DFT results

monoclinic soda ash by PBE -> lowest optical-branch frequency at the BZ center (negative for an imaginary mode) -81.84 1/cm, relative permittivity εr (electronic contribution, averaged over directions) 2.325, mean long-wavelength refractive index 1.525; vs expt.: refractive index = 1.535 (powder)
ZnMn2Se4 (zinc manganese selenide) in Fd-3m, No. 227, under biaxial strain of -1.5% in the (001) plane by CHGNet 0.3.0 (machine-learned potential) -> strain energy 0.938 meV per atom, average in-plane stress (tensile positive) -0.432 GPa
AgBiCrMoO8 in I-4, No. 82, under biaxial strain of -1% in the (110) plane by PBE -> theoretical bandgap 1.43 eV
Cd4Fe6O13 (cadmium iron oxide) in Fmm2, No. 42 by r2SCAN -> total magnetic moment per atom 0.00 μ_B/atom